DFT results

* InGaPSb (P3m1), +1.6% biaxial strain in the (0001) plane: DFT-PBE perpendicular strain ε⊥ along the (0001) normal -0.727 %
* wurtzite cadmium oxide, ε_biax = +1% in the (0001) plane: DFT-PBEsol perpendicular strain ε⊥ along the (0001) normal -1.941 %
* trigonal ordered Hf₀.₂Ti₀.₈Se₂ (P3̄m1), ε_biax = -0.75% in the (0001) plane: PBE+D3(BJ) perpendicular strain ε⊥ along the (0001) normal 0.330 %
* rhombohedral GaAlO₃ (R3̄), ε_biax = -1.6% in the (0001) plane: DFT-PBE perpendicular strain ε⊥ along the (0001) normal 0.953 %